With r²SCAN with HSE06 band edges, we obtain for a Cr-on-Nb substitution in ferroelectric LiNbO3 (remark: a further charge may be stable; this method missed its lab check) an upper limit of the stable charge-state range of 1 e and a lowest charge state that is stable of -2 e.

With scalar-relativistic PBE0, we obtain for an isolated system of one neutral magnesium atom and one neutral potassium atom (lowest state found, referenced to the free atoms) (remark: not checked against measurements) a potential energy of interaction with the atoms 0.9 Å apart of 101.1 eV, a potential energy of interaction with the atoms 1 Å apart of 72.74 eV, a potential energy of interaction with the atoms 1.1 Å apart of 51.49 eV, a potential energy of interaction with the atoms 1.2 Å apart of 36.09 eV, a potential energy of interaction with the atoms 1.3 Å apart of 25.35 eV and a potential energy of interaction with the atoms 1.4 Å apart of 18.04 eV.